Simulation summary

rhombohedral SiCl₃ (space group R3̄), (0001) plane strained biaxially by -1.6% | HSE12 | computed band gap 6.78 eV
hexagonal Hf₆RhPb₂ (space group P6̄2m), [0001] axis strained by +2%, remaining dimensions unchanged | r2SCAN-L | computed band gap 0.00 eV
HgZnSSe (space group P2/m) | DFT-PBEsol | computed band gap 0.00 eV
orthorhombic Hf₄Fe₄Ir₂Rh₂AlIn₃ (space group Fmm2) | HSE12s (remark: doubtful) | computed band gap 0.93 eV
hexagonal NaAs₄N₃O₆ (space group P6/mmm) | rev-vdW-DF2 | computed band gap 2.73 eV
orthorhombic MgCdGe₂O₄ (space group Pmm2) | DFT (LDA) (remark: doubtful: the gap is so narrow that the bands may be crossed or inverted) | computed band gap 0.07 eV
Sn13C (space group I-4m2) | DFT-HSE06 | computed band gap 0.00 eV
monoclinic AgTaO₃ (space group C2/m) | DFT-PBEsol | computed band gap 1.57 eV
Cu4MgCd3Bi4 (space group P-43m) | DFT-HSE06 | computed band gap 0.00 eV
IrZrTe4 (space group P2/m) | r2SCAN+rVV10 | computed band gap 0.00 eV
W4CuAgGa2 (space group Pm), +3% biaxial strain in the (001) plane, other dimensions held | DFT-HSE06 | computed band gap 0.00 eV
monoclinic Mg₂CdO₃ (space group P2/m) | DFT-HSE06 | computed band gap 3.14 eV
orthorhombic Hg₅Se₄Te (space group Immm) | SCAN | computed band gap 0.00 eV
trigonal PbGeSeO₆ (space group P312), -0.75% uniaxial strain parallel to [0001] | N12 | computed band gap 1.79 eV
tetragonal CuSbAs₂ (space group I4̄2d), (001) plane strained biaxially by -1.5% | DFT-HSE06 | computed band gap 0.00 eV
tetragonal P (space group I4/mmm) | GW (G₀W₀@PBE) | computed band gap 0.00 eV [lab value: P (black phosphorus, Cmce): band gap = 0.3 eV (bulk)]
Fr3YLu2S6 (space group C2/m), at 1 GPa | LAK | computed band gap 2.58 eV
KZrTe2 (space group R3m) | DFT-r2SCAN | computed band gap 0.00 eV
rhombohedral Na₃Ag₃Bi₂ (space group R3̄m) | DFT-HSE06 | computed band gap 0.63 eV
orthorhombic Hf₂ZrPd₄Ge₂Si₂ (space group Immm), lattice parameters set to Hf₂ZrNi₄Ge₂Si₂ values | DFT-HSE06 | computed band gap 0.00 eV
orthorhombic Mg₂Hg₃Se₄Te (space group Imm2) | DFT-HSE06 | computed band gap 0.72 eV
B2 YbZn | DFT-PBEsol (remark: 4f levels left out) | computed band gap 0.00 eV
orthorhombic GaSc₃N₄ (space group Imm2) | DFT-r2SCAN | computed band gap 1.61 eV
monoclinic NiV₂Ge₂ (space group C2/m) | DFT-PBEsol | computed band gap 0.00 eV